First-principles data

## amorphous germanium-antimony-tellurium (32 at.% Ge, 27 at.% Sb and 41 at.% Te)
r2SCAN+rVV10 results
remark: a learned potential made the glass; this method failed its lab check; its conductivities tend to be low
Allen-Feldman thermal conductivity (100 K): 0.144 W/(m K)
Allen-Feldman thermal conductivity (150 K): 0.149 W/(m K)
Allen-Feldman thermal conductivity (200 K): 0.152 W/(m K)
Allen-Feldman thermal conductivity (250 K): 0.153 W/(m K)
Allen-Feldman thermal conductivity (400 K): 0.154 W/(m K)
Allen-Feldman thermal conductivity (500 K): 0.154 W/(m K)

## a-Al-La-Zr-O (cation ratio Al:La:Zr = 53:38:9)
r2SCAN+rVV10 results
remark: a learned potential made the glass; this method failed its lab check; its conductivities tend to be low
Allen-Feldman thermal conductivity (100 K): 0.399 W/(m K)
Allen-Feldman thermal conductivity (150 K): 0.566 W/(m K)
Allen-Feldman thermal conductivity (200 K): 0.686 W/(m K)
Allen-Feldman thermal conductivity (250 K): 0.773 W/(m K)
Allen-Feldman thermal conductivity (400 K): 0.912 W/(m K)
Allen-Feldman thermal conductivity (500 K): 0.955 W/(m K)

## a-Hf-Ti-Nb-O (cation ratio Hf:Ti:Nb = 67:23:10)
r2SCAN+rVV10 results
remark: a learned potential made the glass; this method failed its lab check; its conductivities tend to be low
Allen-Feldman thermal conductivity (600 K): 1.02 W/(m K)

## a-Ge-Ta-O (cation ratio Ge:Ta = 50:50)
r2SCAN+rVV10 results
remark: a learned potential made the glass; this method failed its lab check; its conductivities tend to be low
Allen-Feldman thermal conductivity (600 K): 0.709 W/(m K)

## a-SiB₁.₂₀₇N₁.₂₄₁ (density 2.561 g/cm³)
r2SCAN+rVV10 results
remark: a learned potential made the glass; this method failed its lab check; its conductivities tend to be low
Allen-Feldman thermal conductivity (100 K): 0.427 W/(m K)
Allen-Feldman thermal conductivity (150 K): 0.667 W/(m K)
Allen-Feldman thermal conductivity (200 K): 0.856 W/(m K)
Allen-Feldman thermal conductivity (250 K): 1.00 W/(m K)
Allen-Feldman thermal conductivity (400 K): 1.26 W/(m K)
Allen-Feldman thermal conductivity (500 K): 1.36 W/(m K)

## amorphous germanium-antimony-selenium (14 at.% Ge, 22 at.% Sb and 64 at.% Se)
r2SCAN+rVV10 results
remark: a learned potential made the glass; this method failed its lab check; its conductivities tend to be low
Allen-Feldman thermal conductivity (600 K): 0.146 W/(m K)

## amorphous In80Sn20 oxide
r2SCAN+rVV10 results
remark: a learned potential made the glass; this method failed its lab check; its conductivities tend to be low
Allen-Feldman thermal conductivity (100 K): 0.445 W/(m K)
Allen-Feldman thermal conductivity (150 K): 0.580 W/(m K)
Allen-Feldman thermal conductivity (200 K): 0.674 W/(m K)
Allen-Feldman thermal conductivity (250 K): 0.738 W/(m K)
Allen-Feldman thermal conductivity (400 K): 0.835 W/(m K)
Allen-Feldman thermal conductivity (500 K): 0.864 W/(m K)

## a-Hf₂₉.₅Si₆.₆Al₂.₇O₃₀.₆N₃₀.₆
r2SCAN+rVV10 results
remark: a learned potential made the glass; this method failed its lab check; its conductivities tend to be low
Allen-Feldman thermal conductivity (100 K): 0.360 W/(m K)
Allen-Feldman thermal conductivity (150 K): 0.495 W/(m K)
Allen-Feldman thermal conductivity (200 K): 0.604 W/(m K)
Allen-Feldman thermal conductivity (250 K): 0.688 W/(m K)
Allen-Feldman thermal conductivity (400 K): 0.831 W/(m K)
Allen-Feldman thermal conductivity (500 K): 0.878 W/(m K)

## amorphous As44Ge16P7Se33
r2SCAN+rVV10 results
remark: a learned potential made the glass; this method failed its lab check; its conductivities tend to be low
Allen-Feldman thermal conductivity (600 K): 0.165 W/(m K)

## amorphous Ba-doped SiO₂ (9 cation % Ba)
r2SCAN+rVV10 results
remark: a learned potential made the glass; this method failed its lab check; its conductivities tend to be low
Allen-Feldman thermal conductivity (100 K): 0.414 W/(m K)
Allen-Feldman thermal conductivity (150 K): 0.575 W/(m K)
Allen-Feldman thermal conductivity (200 K): 0.689 W/(m K)
Allen-Feldman thermal conductivity (250 K): 0.772 W/(m K)
Allen-Feldman thermal conductivity (400 K): 0.923 W/(m K)
Allen-Feldman thermal conductivity (500 K): 0.978 W/(m K)

## amorphous Bi61Al32Ta7 oxide
r2SCAN+rVV10 results
remark: a learned potential made the glass; this method failed its lab check; its conductivities tend to be low
Allen-Feldman thermal conductivity (600 K): 0.636 W/(m K)

## amorphous silver-germanium-tellurium-sulfur (5 at.% Ag, 9 at.% Ge, 66 at.% Te and 20 at.% S)
r2SCAN+rVV10 results
remark: a learned potential made the glass; this method failed its lab check; its conductivities tend to be low
Allen-Feldman thermal conductivity (600 K): 0.145 W/(m K)